r²SCAN gives tetragonal Rh2Fe3 [I4/mmm] an E_form of -0.21 eV atom⁻¹.
HSE gives monoclinic AlLaSr2O5 [P2_1/c] an E_form of -3.14 eV atom⁻¹.
r²SCAN predicts that tetragonal Ga2MgGeSb4 [I-4] has an E_form of -0.16 eV atom⁻¹.
r²SCAN+U gives orthorhombic MoTiGdO6 [Pna2_1] an E_form of -2.99 eV atom⁻¹.
revTPSS predicts that cubic GaRhRuZr [F-43m] has an E_form of -0.80 eV atom⁻¹.
r²SCAN gives tetragonal AlCa2O4 [I4/mmm] an E_form of -2.96 eV atom⁻¹.
r²SCAN+U gives trigonal W6HfO14 [P3] an E_form of -2.15 eV atom⁻¹.
GGA-PBEsol predicts that tetragonal Zn3Ag2Cu [P4/mmm] has an E_form of -0.08 eV atom⁻¹.
r²SCAN gives hexagonal OsRuRe14 [P-6m2] an E_form of -0.03 eV atom⁻¹.
r²SCAN predicts that monoclinic ZrHf3B4 [Pm] has an E_form of -0.79 eV atom⁻¹.
revTPSS predicts that TiRe4N3 [P-6m2] has an E_form of -0.45 eV atom⁻¹.
r²SCAN predicts that rhombohedral Ta7Ti [R-3m] has an E_form of 0.03 eV atom⁻¹.
r²SCAN predicts that monoclinic WV4TiSi2 [Pm] has an E_form of -0.44 eV atom⁻¹.
r²SCAN predicts that orthorhombic TaScB4 [Immm] has an E_form of -0.95 eV atom⁻¹.
r²SCAN predicts that tetragonal Ag4Pd5Sm [P-4m2] has an E_form of -0.38 eV atom⁻¹.
r²SCAN predicts that monoclinic Nb2Mg3N5 [C2/m] has an E_form of -1.22 eV atom⁻¹.
r²SCAN predicts that triclinic ZrSc7O4 [P1] has an E_form of -2.08 eV atom⁻¹.
r²SCAN predicts that monoclinic ErLi5O4 [P2/c] has an E_form of -2.46 eV atom⁻¹.
r²SCAN predicts that AcMg2Cd4 [I4/mmm] has an E_form of -0.26 eV atom⁻¹.
r²SCAN gives Sc2CuN [P4/nmm] an E_form of -1.19 eV atom⁻¹.
r²SCAN gives magnesite (MgCO3) an E_form of -2.21 eV atom⁻¹. Experimentally, MgCO3 (R-3c) has a formation enthalpy of -1112.9 kJ/mol (298 K).
r²SCAN predicts that BaAl2O4 [P1] has an E_form of -3.33 eV atom⁻¹. In the lab, BaAl2O4 (hexagonal, P63) shows a formation enthalpy of -2324.2 kJ/mol (298 K).
r²SCAN predicts that tetragonal NbTiHf2N4 [I-4m2] has an E_form of -1.70 eV atom⁻¹.
r²SCAN+U predicts that orthorhombic MnGeO4 [Pmc2_1] has an E_form of -1.84 eV atom⁻¹.